crystal & case & theory & remark & energy of the transition state less that on the clean surface, both relative to the gas [eV] \\
\hline
the reaction CoCp(CO)2* → Co(CO)2* + (Cp)* on Si-terminated CoSi2(111) precovered with 16.1 Si per nm² & 1.49 nm² cell & rev-vdW-DF2 & this method missed its lab check on clean surfaces' barriers; DFT didn't follow the whole path; the clean surface's value is doubtful; it binds differently on the clean surface & 0.14 \\
dissociation of adsorbed COOH into adsorbed CO$_2$ and H on CO-precovered Rh(211) (5.6 CO per nm²) & in-plane cell area 1.07 nm² & RPBE//rev-vdW-DF2 & the barrier may be too high, as the path starts above the reactants' lowest state; it binds differently on the clean surface & 0.65 \\
HCOOH* → HCOO* + H* on Ru(0001) with 1.3 2,4-dimethylpentadienyl ligands per nm² preadsorbed & 1.59 nm² cell, dmpd: 2,4-dimethylpentadienyl & r2SCAN+rVV10//rev-vdW-DF2 & the same calculation in rev-vdW-DF2 missed its lab check on clean surfaces' barriers; the clean surface's cell may differ in width & -0.07 \\
reaction Si2H6* → SiH3SiH2* + H* on Si-terminated PtSi(011) (axes b < a < c) precovered with 3.8 CH2CHCH2 per nm² & in-plane cell area 1.58 nm² & optB88-vdW//rev-vdW-DF2 & the same calculation in rev-vdW-DF2 missed its lab check on clean surfaces' barriers; the saddle has no imaginary mode on a rigid slab; the barrier may be too low, as DFT didn't follow the whole path; it binds differently on the clean surface & 0.29 \\
reaction Ir(C2H4)2(acac)* → Ir(C2H4)(acac)* + C2H4* on Ir(111) precovered with 2.5 acac per nm² & 1.61 nm² cell, acac: acetylacetonate & RPBE//rev-vdW-DF2 & the barrier may be far too high, as the path may not begin at the reactant's lowest pose; it binds differently on the clean surface; the clean surface's value is doubtful & 4.18 \\
the reaction Si2Cl6* → 2 SiCl3* on Ni-terminated δ-Ni2Si(100) (axes b < a < c) precovered with 1.9 PF3 per nm² & 1.05 nm² cell & rev-vdW-DF2 & this method missed its lab check on clean surfaces' barriers; close to its periodic image, so may depend on the cell's size; only an estimate, as no saddle converged; the clean surface's value is doubtful & 0.20 \\
WCl$_6$* → WCl$_5$* + Cl* on the Si-terminated tetragonal WSi$_2$(112) surface with 4.8 CH$_3$/nm² preadsorbed & in-plane cell area 1.24 nm² & optB88-vdW//rev-vdW-DF2 & the same calculation in rev-vdW-DF2 missed its lab check on clean surfaces' barriers; the barrier may be too high, as the path starts above the reactants' lowest state; the layer rearranges into a higher form than its reference, and a lower one may exist; it binds differently on the clean surface & 1.87 \\
reaction Mo(C$_6$H$_6$)$_2$* → Mo(cyclo[CCHCHCHCHCH])(C$_6$H$_6$)* + H* on the (321) surface of Mo precovered with 1.2 C$_6$H$_6$ per square nanometre & in-plane cell area 1.67 nm² & optB88-vdW//rev-vdW-DF2 & the same calculation in rev-vdW-DF2 missed its lab check on clean surfaces' barriers; the clean surface was searched harder than the layer; DFT didn't follow the whole path & 0.94 \\
elementary step MoO$_2$Cl$_2$* → MoOCl$_2$* + O* on the Si termination of Mo$_3$Si(110) at 5.9 nm⁻² I precoverage & in-plane cell area 1.35 nm² & r2SCAN+rVV10//rev-vdW-DF2 & the same calculation in rev-vdW-DF2 missed its lab check on clean surfaces' barriers; the barrier may be far too high, as the path may not begin at the reactant's lowest pose; the saddle has no imaginary mode on a rigid slab; the layer rearranges into a higher form than its reference, and a lower one may exist; it binds differently on the clean surface & 2.25 \\
elementary step SiH$_2$I$_2$* → SiH$_2$I* + I* on the Si termination of NbSi$_2$(10$\bar{1}$2) at 9.1 nm⁻² Cl precoverage & in-plane cell area 1.53 nm² & optB88-vdW//rev-vdW-DF2 & the same calculation in rev-vdW-DF2 missed its lab check on clean surfaces' barriers; the layer has a lower arrangement that the search missed; the surface itself rearranges; counts from the reactant's rearranged layer; the top may be too high, as its layer is in a higher form than the reactant's; the search may have missed a lower arrangement of the layer; may include a further rebuilding of the surface; it binds differently on the clean surface & 3.76 \\
reaction IrF2* + H* → IrF* + HF* on Si-terminated IrSi(011) (axes b < a < c) precovered with 10.2 F per nm² & in-plane cell area 1.57 nm² & r2SCAN+rVV10//rev-vdW-DF2 & the same calculation in rev-vdW-DF2 missed its lab check on clean surfaces' barriers; the layer has a lower arrangement that the search missed; the surface itself rearranges; the search may have missed a lower arrangement of the layer; may include a further rebuilding of the surface; the clean surface's value is doubtful; the top lies below the separated reactants or products & 0.92 \\
reaction TiI4* → TiI3* + I* on Al-terminated Al3Ti(110) precovered with 7.1 CH3 per nm² & periodic surface cell of 1.4 square nanometres & r2SCAN+rVV10//rev-vdW-DF2 & the same calculation in rev-vdW-DF2 missed its lab check on clean surfaces' barriers; the layer has a lower arrangement that the search missed; the layer rearranges into a lower form than its reference; the search may have missed a lower arrangement of the layer; the layer is metastable; it binds differently on the clean surface & 4.10 \\
the reaction Ru(dmbd)(CO)3* → Ru(CO)3* + dmbd* on Al-terminated RuAl(100) precovered with 1.9 CH3CH(CH2)CH3 per nm² & 1.61 nm² cell, dmbd: 2,3-dimethylbutadiene & RPBE//rev-vdW-DF2 & DFT didn't follow the whole path; the clean surface's value is doubtful & 0.14 \\
Rh(CH$_2$CHCH$_2$)(CO)* → Rh(CH$_2$CHCH$_2$)* + CO* over RhSi(011) in the MnP structure type (b < a < c), Si-terminated, carrying 15.2 Si/nm² & in-plane cell area 1.58 nm² & r2SCAN+rVV10//rev-vdW-DF2 & the same calculation in rev-vdW-DF2 missed its lab check on clean surfaces' barriers; the surface itself rearranges; the clean surface's value is doubtful & -0.80 \\
Si$_3$H$_8$(a) → SiH$_3$SiH$_2$SiH$_2$(a) + H(a) on Si-terminated t-MoSi$_2$(112) predosed to a coverage of 6.5 Br atoms/nm² & in-plane cell area 1.24 nm² & optB88-vdW//rev-vdW-DF2 & the same calculation in rev-vdW-DF2 missed its lab check on clean surfaces' barriers; the layer has a lower arrangement that the search missed; the surface itself rearranges; the layer rearranges into a higher form than its reference, and a lower one may exist; it binds differently on the clean surface & 0.82 \\
step SiH$_3$Cl* → SiH$_3$* + Cl* on O-precovered CsCl-type RuSi(110) (Ru/Si termination, 13.4 O nm⁻²) & in-plane cell area 0.97 nm² & rev-vdW-DF2 & this method missed its lab check on clean surfaces' barriers; the layer has a lower arrangement that the search missed; the barrier may be too high, as the path starts above the reactants' lowest state; the surface itself rearranges; counts from the reactant's rearranged layer; the top may be too high, as its layer is in a higher form than the reactant's; may include a further rebuilding of the surface; it binds differently on the clean surface & 3.11 \\